When a boron dopant on a gallium site adjacent to an interstitial beryllium atom in gallium mononitride (charge +2, Cs symmetry, local vibrational mode: the 9th highest of 13, in a phonon gap) is calculated with DFT (r2SCAN), the share of the mode's kinetic energy (on an N 1.64 Å from the defect's Be) is 0.29, the share of the mode's kinetic energy (on the defect's Be) is 0.16, the share of the mode's kinetic energy (on an N 1.55 Å from the defect's B) is 0.13, the share of the mode's kinetic energy (on an N 1.56 Å from the defect's B) is 0.12, the share of the mode's kinetic energy (on a Ga 2.29 Å from the defect's Be) is 0.06 and the share of the mode's kinetic energy (on an N 1.46 Å from the defect's B) is 0.04.